First-principles data

According to HSE06-D3(BJ)//r2SCAN+rVV10, the etch step (*Ge)(*Si)GeF2 + HF(g) → (*Si)GeF3 + *GeH (HF breaking the Ge-Ge back bond; once the site has reacted with 1 HF) on Si0.5Ge0.5(100)-2×1 with one H saturating the dangling bond of each dimer atom (at the Ge that starts bonded to F at 1.75, F at 1.77, Si at 2.39 and Ge at 2.43 Å, whose 2.43 Å bond breaks, 1.22 nm² cell) (remark: not checked against measurements; one random arrangement of the alloy) has an adsorption energy of the pre-reaction complex (negative if exothermic) of -0.40 eV and a relative energy of the product (separated reactants = 0) of 0.13 eV.
At the r2SCAN level, the (111) surface of RuTi in Pm-3m (15.9 Å slab, relaxed in the 1×1 cell, cut between atomic planes 0.89 Å apart, with Ti outermost on one side and Ru on the other, on the side cut with Ru outermost, for the outermost Ru atom) (remark: r2SCAN probably overstates the clean faces' magnetism) shows an atomic displacement along the outward surface normal from the bulk-truncated position of -0.24 Å, a lateral atomic relaxation from the bulk-truncated position of 0.00 Å, a partial charge from Bader analysis of -1.01 e, a d_min(Ru-Ti) of 2.37 Å and a magnetic moment on the atom of 0.14 Bohr magnetons.
According to rev-vdW-DF2, Mo-site Al paired with a neighbouring S vacancy in free-standing ML 2H-MoS2 (remark: not checked against measurements) has a formation energy when neutral (from fcc Al, bcc Mo and α-S) of 4.71 eV.
According to r2SCAN, the fluorine-nitrogen pair (FO–NO) in rhombohedral perovskite AlLaO3 (in its lowest form at each charge) (remark: rough, as the host's stress is far from linear; the supercell may bias an open shell's anisotropy; not checked against measurements) has a lowest principal value of the elastic dipole tensor for q = +1, E_F = E_VBM (positive = expansive) of 1.3 eV, a P_2 (principal elastic dipole components ordered P_1 ≤ P_2 ≤ P_3, positive = expansive), q = +1, E_F = E_VBM of 5.3 eV and a largest principal value of the elastic dipole tensor in charge state +1 with the Fermi level at the VBM (positive for lattice expansion) of 6.0 eV.
At the r2SCAN ΔSCF on r2SCAN+rVV10 geometries level, a surface Zn atom (bonded to 5 O; 1.2 Å below the adsorbate-free surface's top heavy atom; one of 2 alike) beside intact adsorbed iPrOH on hydroxylated wz-ZnO(0001) (5.6 μ-OH nm⁻²) (coverage 0.92 per nm²) (remark: the slab has an unscreened polarization field; the slab's own field lowers the top's lines by roughly 0.2 eV against the substrate's; at best metastable, as a reacted form is lower; a bond of the surface opens) shows a Zn 2p3/2 chemical shift referenced to the substrate's own Zn 2p3/2 line of 0.01 eV and an initial-state part of BE(Zn 2p3/2) − BE(substrate Zn 2p3/2) of -0.32 eV.
According to r2SCAN with a full core hole, an O atom (neighbours Zn at 2.12 Å (which has 4 O), In at 2.15 Å (5 O), In at 2.15 Å (6 O), In at 2.18 Å (5 O)) in amorphous In-Ga-Zn oxide (In:Ga:Zn = 10:1:1) (defect-free, quenched sample 7, 1 eV broadening, energy scale calibrated to ZnO's measured peak) (remark: such values missed their lab check; a learned potential made the glass) has an oxygen K-edge photoabsorption onset (defined by σ reaching 0.25 Mb) of 531.66 eV, an O K-edge XAS centroid (528–548 eV) of 538.28 eV, a position of the 1st of 3 absorption peaks at the O K edge of 533.3 eV, an E_peak (O K-edge XAS, 2nd of 3 peaks) of 538.0 eV and an energy of the 3rd of 3 peaks in the O K-edge XAS spectrum of 546.4 eV.
According to optB88-vdW//rev-vdW-DF2, the reaction Si2H6* → 2 SiH3* on Co/Si-terminated CoSi(100) precovered with 0.6 iPr-dad per nm² (1.56 nm² cell, iPr-dad: 1,4-diisopropyl-1,4-diazabutadiene) (remark: the same calculation in rev-vdW-DF2 missed its lab check on clean surfaces' barriers) has an activation barrier for the back reaction starting from separately adsorbed products of 0.91 eV and a saddle-point energy with respect to the gaseous reactant of -1.64 eV.
At the harmonic transition-state theory on r2SCAN+rVV10//rev-vdW-DF2 level, the reaction PF* → F* + P* on Rh(100) (remark: the same calculation in rev-vdW-DF2 missed its lab check on barriers) shows a lg(k_fwd/s⁻¹) at 200 °C of -2.9, a lg(k_fwd/s⁻¹) at 300 °C of -0.1, a lg(k_fwd/s⁻¹) at 400 °C of 1.9 and a log10 of the reverse rate constant in s⁻¹ at 300 °C, per site at unit coverages of 2.6.
At the HSE06 level, the magnesium-vacancy pair (MgGa–VGa) in wurtzite GaN in No. 186 (net spin 2 μB at charge -2 and 1 μB at charge -3) (remark: the pair isn't bound at some charges) shows a ΔQ in the one-dimensional configuration coordinate diagram (-2/-3) of 1.73 amu^½ Å and a maximum displacement of any atom between the q = -2 and q = -3 geometries of 0.12 Å.
At the r2SCAN+rVV10 level, P42/nmc tetragonal Hf0.5Zr0.5O2 containing 3.12% strontium and 6.25% tantalum on the metal sites (stress-free, one quasi-random Zr15Hf14Ta2SrO64 cell) (remark: the tetragonal cell is distorted, and is tetragonal only on average) shows an effective coordination number of strontium of 7.9, an average length of bonds to Sr of 2.434 Å, an effective coordination number of oxygen of 3.3 and an average length of bonds to O of 2.138 Å.
According to rev-vdW-DF2, the band of the C-H stretch of CH3 bonded to N (one mode per cell) at the reacting site after the step Hf-O-H* + Hf(NMe2)4 → Hf-O-Hf(NMe2)3* + HNMe2 (earlier: HfCl4 binds at O-H and loses Cl as HCl, then H2O replaces the grafted group's Cl with OH, releasing HCl (three times)) on α-cristobalite SiO2(101) with 4.9 single silanols per nm² (1.6 nm² cell) (remark: not checked against measurements; the product may have lower forms) has an IR intensity per cell from the dynamic dipole normal to the surface of 18 km/mol.
At the r2SCAN+rVV10 level, the reaction Ti* + CH3COOH(g) → Ti(CH3COO)* + H* (on O) at a top Ti atom (originally bonded to 5 O) on bare anatase TiO2(101) surface (1.55 nm² cell) (remark: not checked against measurements) shows a ΔE_uptake of the ligand of -1.47 eV.
According to PBEsol on r2SCAN geometries, a platinum substitutional on tantalum (PtTa) in hexagonal TaN in No. 187 (rich limits set by the pure elements or spontaneous vacancies, ignoring other compounds) (remark: not checked against measurements) has a solution energy of Pt under Ta-rich conditions, relative to bulk Pt of 4.65 eV and a solution energy of Pt under N-rich conditions, relative to bulk Pt of 1.98 eV.
According to PBEsol, a 4-atom zinc nucleus on the clean MgO(100) surface (lowest form found, unreacted with the surface) (remark: the same calculation in r2SCAN+rVV10 missed its lab check) has an island binding energy per atom with respect to well-separated adatoms (> 0 if bound) of 0.36 eV, an energy to remove one atom from the cluster as an isolated adatom of 0.80 eV, an E_form per atom (vs. bulk metal) of 1.03 eV, a mean adsorption energy per atom relative to free atoms (positive = exothermic) of 0.56 eV and an energy required to break up into separate 2- and 2-atom clusters on the surface of 1.17 eV.
At the LAK ΔSCF on r2SCAN geometries level, an O atom (neighbours Zn at 1.89 Å (which has 3 O), In at 2.05 Å (5 O), In at 2.13 Å (5 O); H at 2.23 Å; 1.83 Å from the defect) at an O vacancy with one H 3.5 Å away (charge -1; as H on metal; the missing O was bonded to 1 In, 1 Ga and 1 Zn; the metals nearest to the vacant site are Zn at 1.7 Å, In at 1.9 Å, In at 2.4 Å, Zn at 3.3 Å and In at 3.4 Å) in amorphous 2:1:2 indium-gallium-zinc oxide (remark: not checked against measurements; a learned potential made the glass; it may ionize in a larger cell; metals trap two of the electrons, and in HSE06 such forms are almost never as stable as charge +1; without the cell's charged background, about 0.2 eV higher per unit of positive charge) shows a XPS chemical shift ΔE_b of the O 1s level relative to its mean in the defect-free film of -0.71 eV.
According to HSE06, the calcium-hydrogen pair (Ca_Hf–H_i) in baddeleyite-type HfO2 (net spin 0 μB at charge +1 and 1 μB at charge 0, in a metastable form at charge 0) (remark: one charge is never the lowest (negative U); one vibration describes it poorly; from an extrapolated curve; such values missed their lab check) has a Huang–Rhys factor S for relaxation in charge state +1 from the geometry of charge state 0 of 33.
At the HSE06 level, the calcium-nitrogen pair (CaAl–NO) in sapphire (Al2O3) (in its lowest form at each charge) (remark: not checked against measurements) shows a lowest eigenvalue of the elastic dipole tensor in charge state 0 (positive for lattice expansion) of 17.4 eV, an intermediate eigenvalue of the elastic dipole tensor in charge state 0 (positive for lattice expansion) of 22.3 eV and a largest eigenvalue of the defect force-dipole tensor at charge 0 (positive when the defect expands the lattice) of 31.0 eV.
According to TASK on r2SCAN geometries, heavily doped InAs (F-43m) with 3.12% substitution of In by Pb ([Pb] = 5.6×10²⁰ cm⁻³) (periodic array of neutral dopants, at the undoped r2SCAN+rVV10 lattice, no spin-orbit coupling) (remark: not checked against measurements; its carriers are neither clearly free nor bound) has a M_tot per dopant of 0.82 Bohr magnetons, an atom-resolved magnetic moment M(Pb) of 0.12 Bohr magnetons and a magnetization on the sites adjacent to Pb of 0.33 Bohr magnetons.
According to r2SCAN, the oxygen-vacancy pair (O_i–V_Y) in cubic YAl2 in No. 227 (remark: not checked against measurements) has a formation energy relative to the most stable O site in the extreme Al-rich limit, where a native defect has zero formation energy of 0.19 eV, a formation energy relative to the most stable O site in the extreme Y-rich limit, where a native defect has zero formation energy of 2.88 eV and an E_f − E_f,min for O sites at mid-range chemical potentials of 1.54 eV.
According to PBEsol in Quantum ESPRESSO on r2SCAN+rVV10 geometries, a shorted capacitor of tetragonal (P4mm) BaTiO3 (001) between Co-ended CoAl(001) electrodes (17 cation planes thick, ending in BaO, CsCl-type CoAl strained to fit the film, abrupt single-domain model) (remark: not checked against measurements; sensitive to spin; carriers spilled into the film in r2SCAN+rVV10, so barriers and fields reflect a pinned band edge, not the interface) has an out-of-plane electric field in the film (negative when opposite to the polarization) of -1.8 MV/cm.
At the RPBE//r2SCAN+rVV10 level, the ligand transfer F* + In(CH3)3 → CH3* + InF(CH3)2, which hands CH3 to a top Li atom (originally bonded to 5 F) on (100) facet of LiF (1.18 nm² cell) (remark: r2SCAN+rVV10 missed its lab check on barriers; a higher saddle may lie on the way; no saddle was found; the ligand ends on another atom) shows an overall barrier including desorption (largest rise from any state to a later one) of 2.27 eV.
According to LDA, Hf0.5Zr0.5O2 with the monoclinic P21/c structure, Mg acceptors on 3.12% of the cation sublattice, O-site vacancies (1.56%) providing charge compensation (clamped to the polar phase's (001) plane at +1% biaxial strain, in its own lowest orientation, one quasi-random Zr16Hf15MgO63 cell) (remark: not checked against measurements) has a calculated VBM–CBM gap (counting any defect levels) of 3.8 eV.
According to B3LYP-D4/C-PCM, the first intermediate in the aqueous cleavage of the Si-O bond of Si(OH)2F-OSiH3 (a cluster model of SiO2) by HF2⁻ (2 further explicit waters, etchant at 1 mol/L, associative path; at this point: adduct) has a silicon–oxygen separation along the bond to the leaving group of 1.666 Å.
According to PBEsol on HSE06 geometries, interstitial rhodium (Rh_i) in 4H-SiC in No. 186 (4H polytype, charge 0, spin 1/2, about C1 symmetry, nucleus: Si with 4 C at 1.78 to 1.89 Å, 5.3 Å from the atom with the most spin) (remark: the isotropic part lacks core polarization) has an isotropic hyperfine constant a(²⁹Si) of -16.7 MHz and a ²⁹Si dipolar hyperfine coupling T (A∥ = a_iso + 2T) of -2.53 MHz.